Simulation summary

* TiSi (titanium monosilicide) in Pnma, diffusion of interstitial Ar, highest saddle point for 1D diffusion parallel to [010], Ar adjacent to 3 Ti and 2 Si, host Ti moved off lattice positions: r²SCAN (remark: rough, from a coarse k-mesh) relaxation volume 30.0 Å³
* sapphire (aluminum(III) oxide), La–vacancy complex (La_Al–V_O), minimum-energy configuration at every charge state: r²SCAN (remark: not checked against measurements) relaxation volume (charge 0) 14.5 Å³, slope of the formation energy with tensile biaxial strain in the (001) plane (charge 0) -491 meV/%, slope of the formation energy with tensile strain under uniaxial stress along [100] (charge 0, minimum over orientations) -178 meV/%, slope of the formation energy with tensile strain under uniaxial stress along [100] (charge 0, maximum over orientations) -169 meV/%
* 4H-carborundum, Mg–H complex (Mg_Si–H_i), minimum-energy configuration at every charge state: HSE06 (remark: not checked against measurements) relaxation volume (charge -1, Fermi level at the valence band top) 10.1 Å³, relaxation volume (charge -1, Fermi level at the conduction band bottom) 9.7 Å³, slope of the formation energy with tensile biaxial strain in the (001) plane (charge -1, Fermi level at the valence band top) -258 meV/%, slope of the formation energy with tensile strain under uniaxial stress along [100] (charge -1, Fermi level at the valence band top, minimum over orientations) -111 meV/%, slope of the formation energy with tensile strain under uniaxial stress along [100] (charge -1, Fermi level at the valence band top, maximum over orientations) -97 meV/%
* intermetallic CuAl in C2/m, H at a vacancy of Cu near Cu on Al's site, replacing one 4i Al atom whose nearest neighbor is Cu at 2.43 Å, cell with β = 125°: r²SCAN relaxation volume (240-site supercell) -7.0 Å³, distance from the defect atom to the nearest Cu atom 1.70 Å, Bader charge of the H defect atom -0.76 e
* rutile GeO2 in P42/mnm, Ga on Ge's site next to Ga on Ge's site, in its lowest form at each charge: HSEsol (remark: not checked against measurements) relaxation volume (charge 0) 6.9 Å³
* TiAlN2 (titanium aluminum nitride) in I41/amd, I interstitial, I replaces N and the displaced N goes off-lattice (lowest-energy site), neighbours 3 Al/3 Ti/11 N: r²SCAN (remark: rough, from a coarse k-mesh) relaxation volume 35.0 Å³
* cubic boron monoarsenide, Zr interstitial, at the global minimum of its migration energy profile: GGA-PBEsol (remark: not checked against measurements) relaxation volume (charge 0) 27.6 Å³
* C (carbon) in Fd-3m, substitutional Pt dopant, minimum-energy configuration at every charge state: HSE06 relaxation volume (charge +1, Fermi level at the valence band top) 13.6 Å³, relaxation volume (charge +1, Fermi level at the conduction band bottom) 14.5 Å³, slope of the formation energy with tensile biaxial strain in the (001) plane (charge +1, Fermi level at the valence band top) -704 meV/%, slope of the formation energy with tensile strain under uniaxial stress along [110] (charge +1, Fermi level at the valence band top, minimum over orientations) -393 meV/%, slope of the formation energy with tensile strain under uniaxial stress along [110] (charge +1, Fermi level at the valence band top, maximum over orientations) -304 meV/%
* monoclinic ZrO2 in P21/c, interstitial Ag, in the lowest form on its migration path: r²SCAN (remark: a rival form or path lies close; not checked against measurements) relaxation volume (charge +2, Fermi level at the valence band top) 12.0 Å³, relaxation volume (charge +2, Fermi level at the conduction band bottom) 12.3 Å³
* alpha-quartz silicon(IV) oxide in P3221, S–O complex (S_O–O_i), minimum-energy configuration at every charge state: HSE06 (remark: not checked against measurements) relaxation volume (charge 0) 40.8 Å³, slope of the formation energy with tensile biaxial strain in the (001) plane (charge 0) -127 meV/%, slope of the formation energy with tensile strain under uniaxial stress along [100] (charge 0, minimum over orientations) -72 meV/%, slope of the formation energy with tensile strain under uniaxial stress along [100] (charge 0, maximum over orientations) -53 meV/%
* zircon (ZrSiO4), P–P complex (P_Si–P_Si), minimum-energy configuration at every charge state: HSE06 (remark: not checked against measurements) relaxation volume (charge 0) 3.3 Å³, slope of the formation energy with tensile biaxial strain in the (001) plane (charge 0) -28 meV/%, slope of the formation energy with tensile strain under uniaxial stress along [100] (charge 0, minimum over orientations) -16 meV/%, slope of the formation energy with tensile strain under uniaxial stress along [100] (charge 0, maximum over orientations) -10 meV/%
* GaN (gallium mononitride), As–P complex (As_N–P_N), minimum-energy configuration at every charge state: DD-r2SCAN (remark: not checked against measurements) relaxation volume (charge +2, Fermi level at the valence band top) 29.2 Å³, relaxation volume (charge +2, Fermi level at the conduction band bottom) 41.3 Å³, slope of the formation energy with tensile biaxial strain in the (001) plane (charge +2, Fermi level at the valence band top) -479 meV/%, slope of the formation energy with tensile strain under uniaxial stress along [100] (charge +2, Fermi level at the valence band top, minimum over orientations) -250 meV/%, slope of the formation energy with tensile strain under uniaxial stress along [100] (charge +2, Fermi level at the valence band top, maximum over orientations) 13 meV/%
* ZnTe in F-43m, Al on Zn's site, in its lowest form at each charge: DD-r2SCAN (remark: not checked against measurements) relaxation volume (charge +1, Fermi level at the valence band top) 6.7 Å³, relaxation volume (charge +1, Fermi level at the conduction band bottom) 23.6 Å³, slope of the formation energy with tensile biaxial strain in the (001) plane (charge +1, Fermi level at the valence band top) -19 meV/%, slope of the formation energy with tensile strain under uniaxial stress along [110] (charge +1, Fermi level at the valence band top) -10 meV/%
* GaAs (gallium monoarsenide), Si–vacancy complex (Si_Ga–V_Ga), minimum-energy configuration at every charge state: r²SCAN relaxation volume (charge -1, Fermi level at the valence band top) -18.1 Å³, relaxation volume (charge -1, Fermi level at the conduction band bottom) -35.8 Å³, slope of the formation energy with tensile biaxial strain in the (001) plane (charge -1, Fermi level at the valence band top, minimum over orientations) 85 meV/%, slope of the formation energy with tensile biaxial strain in the (001) plane (charge -1, Fermi level at the valence band top, maximum over orientations) 107 meV/%, slope of the formation energy with tensile strain under uniaxial stress along [110] (charge -1, Fermi level at the valence band top, minimum over orientations) 15 meV/%, slope of the formation energy with tensile strain under uniaxial stress along [110] (charge -1, Fermi level at the valence band top, maximum over orientations) 76 meV/%
* monoclinic gallium sesquioxide, Fe–Li complex (Fe_Ga–Li_Ga), minimum-energy configuration at every charge state: HSE06 (remark: not checked against measurements) relaxation volume (charge 0) -0.2 Å³
* MgO (magnesium monoxide), Sc–vacancy complex (Sc_Mg–V_Mg), at the global minimum of its migration energy profile: GGA-PBEsol (remark: not checked against measurements) relaxation volume (charge -1, Fermi level at the valence band top) 4.6 Å³, relaxation volume (charge -1, Fermi level at the conduction band bottom) -5.1 Å³
* monoclinic hafnium(IV) oxide in P21/c, N–Y complex (N_O–Y_Hf), minimum-energy configuration at every charge state: HSE06 (remark: not checked against measurements) relaxation volume (charge +3, Fermi level at the valence band top) 13.3 Å³, relaxation volume (charge +3, Fermi level at the conduction band bottom) 13.4 Å³
* AlN (aluminium nitride), Hf–Si complex (Hf_Al–Si_Al), minimum-energy configuration at every charge state: r²SCAN (remark: not checked against measurements) relaxation volume (charge 0) 8.0 Å³, slope of the formation energy with tensile biaxial strain in the (001) plane (charge 0) -138 meV/%, slope of the formation energy with tensile strain under uniaxial stress along [100] (charge 0, minimum over orientations) -74 meV/%, slope of the formation energy with tensile strain under uniaxial stress along [100] (charge 0, maximum over orientations) -18 meV/%
* NiSi2 (nickel disilicide) in Fm-3m, C at a vacancy of Ni near Ni on Si's site: r²SCAN (remark: the real crystal may never be dilute in its defects; may depend on the cell's size) relaxation volume (192-site supercell) -6.8 Å³, distance from the defect atom to the nearest Si atom 1.82 Å, Bader charge of the C defect atom -2.65 e
* Ge (germanium), substitutional Ir dopant, minimum-energy configuration at every charge state: r²SCAN relaxation volume (charge 0) -2.7 Å³, slope of the formation energy with tensile biaxial strain in the (001) plane (charge 0, minimum over orientations) -17 meV/%, slope of the formation energy with tensile biaxial strain in the (001) plane (charge 0, maximum over orientations) 32 meV/%, slope of the formation energy with tensile strain under uniaxial stress along [110] (charge 0, minimum over orientations) -46 meV/%, slope of the formation energy with tensile strain under uniaxial stress along [110] (charge 0, maximum over orientations) 29 meV/%
* Si (elemental silicon), Sn–Te complex (Sn_Si–Te_Si), minimum-energy configuration at every charge state: r²SCAN relaxation volume (charge +1, Fermi level at the valence band top) 23.9 Å³, relaxation volume (charge +1, Fermi level at the conduction band bottom) 21.1 Å³, slope of the formation energy with tensile biaxial strain in the (001) plane (charge +1, Fermi level at the valence band top) -183 meV/%, slope of the formation energy with tensile strain under uniaxial stress along [110] (charge +1, Fermi level at the valence band top, minimum over orientations) -103 meV/%, slope of the formation energy with tensile strain under uniaxial stress along [110] (charge +1, Fermi level at the valence band top, maximum over orientations) -69 meV/%
* ZnSe (zinc monoselenide), Pb-for-Zn substitution, minimum-energy configuration at every charge state: DD-r2SCAN (remark: not checked against measurements) relaxation volume (charge +1, Fermi level at the valence band top) 24.4 Å³, relaxation volume (charge +1, Fermi level at the conduction band bottom) 35.6 Å³, slope of the formation energy with tensile biaxial strain in the (001) plane (charge +1, Fermi level at the valence band top) -84 meV/%, slope of the formation energy with tensile strain under uniaxial stress along [110] (charge +1, Fermi level at the valence band top) -42 meV/%
* GaP (gallium monophosphide), S–Zn complex (S_P–Zn_Ga), minimum-energy configuration at every charge state: HSE06 (remark: not checked against measurements) relaxation volume (charge 0) 0.4 Å³, slope of the formation energy with tensile biaxial strain in the (001) plane (charge 0) -2 meV/%, slope of the formation energy with tensile strain under uniaxial stress along [110] (charge 0, minimum over orientations) -2 meV/%, slope of the formation energy with tensile strain under uniaxial stress along [110] (charge 0, maximum over orientations) 0 meV/%
* BN (boron nitride) in F-43m, Mg–H complex (Mg_B–H_i), minimum-energy configuration at every charge state: r²SCAN (remark: not checked against measurements) relaxation volume (charge -2, Fermi level at the valence band top) 15.1 Å³, relaxation volume (charge -2, Fermi level at the conduction band bottom) 14.0 Å³, slope of the formation energy with tensile biaxial strain in the (001) plane (charge -2, Fermi level at the valence band top, minimum over orientations) -590 meV/%, slope of the formation energy with tensile biaxial strain in the (001) plane (charge -2, Fermi level at the valence band top, maximum over orientations) -557 meV/%, slope of the formation energy with tensile strain under uniaxial stress along [110] (charge -2, Fermi level at the valence band top, minimum over orientations) -315 meV/%, slope of the formation energy with tensile strain under uniaxial stress along [110] (charge -2, Fermi level at the valence band top, maximum over orientations) -276 meV/%
* wurtzite ZnO in P63mc, Ag on Zn's site next to interstitial Li, in its lowest form at each charge: DD-r2SCAN (remark: not checked against measurements) relaxation volume (charge +1, Fermi level at the valence band top) 11.6 Å³, relaxation volume (charge +1, Fermi level at the conduction band bottom) 14.1 Å³, slope of the formation energy with tensile biaxial strain in the (001) plane (charge +1, Fermi level at the valence band top) -83 meV/%, slope of the formation energy with tensile strain under uniaxial stress along [100] (charge +1, Fermi level at the valence band top, minimum over orientations) -41 meV/%, slope of the formation energy with tensile strain under uniaxial stress along [100] (charge +1, Fermi level at the valence band top, maximum over orientations) -13 meV/%
* bixbyite diindium trioxide in Ia-3, Ga–N complex (Ga_In–N_O), minimum-energy configuration at every charge state: DD-r2SCAN (remark: not checked against measurements) relaxation volume (charge -1, Fermi level at the valence band top) -4.9 Å³, relaxation volume (charge -1, Fermi level at the conduction band bottom) -10.6 Å³, slope of the formation energy with tensile biaxial strain in the (001) plane (charge -1, Fermi level at the valence band top, minimum over orientations) 54 meV/%, slope of the formation energy with tensile biaxial strain in the (001) plane (charge -1, Fermi level at the valence band top, maximum over orientations) 59 meV/%, slope of the formation energy with tensile strain under uniaxial stress along [110] (charge -1, Fermi level at the valence band top, minimum over orientations) 8 meV/%, slope of the formation energy with tensile strain under uniaxial stress along [110] (charge -1, Fermi level at the valence band top, maximum over orientations) 30 meV/%
* cubic yttrium sesquioxide in Ia-3, Ca–Ge complex (Ca_Y–Ge_Y), minimum-energy configuration at every charge state: r²SCAN (remark: not checked against measurements) relaxation volume (charge +2, Fermi level at the valence band top) -3.7 Å³, relaxation volume (charge +2, Fermi level at the conduction band bottom) 5.0 Å³
* wurtzite BeO in P63mc, interstitial Cu, in the lowest form on its migration path: GGA-PBEsol (remark: a rival form or path lies close; not checked against measurements) relaxation volume (charge 0) 18.3 Å³
* InP (indium monophosphide), S–H complex (S_P–H_i), minimum-energy configuration at every charge state: HSE06 (remark: the pair may not be bound) relaxation volume (charge +2, Fermi level at the valence band top) 18.3 Å³, relaxation volume (charge +2, Fermi level at the conduction band bottom) 46.7 Å³, slope of the formation energy with tensile biaxial strain in the (001) plane (charge +2, Fermi level at the valence band top, minimum over orientations) -75 meV/%, slope of the formation energy with tensile biaxial strain in the (001) plane (charge +2, Fermi level at the valence band top, maximum over orientations) -73 meV/%, slope of the formation energy with tensile strain under uniaxial stress along [110] (charge +2, Fermi level at the valence band top, minimum over orientations) -48 meV/%, slope of the formation energy with tensile strain under uniaxial stress along [110] (charge +2, Fermi level at the valence band top, maximum over orientations) -24 meV/%
* hafnon (hafnium(IV) silicate), Al–H complex (Al_Si–H_i), minimum-energy configuration at every charge state: HSEsol (remark: not checked against measurements) relaxation volume (charge +1, Fermi level at the valence band top) 5.7 Å³, relaxation volume (charge +1, Fermi level at the conduction band bottom) 9.3 Å³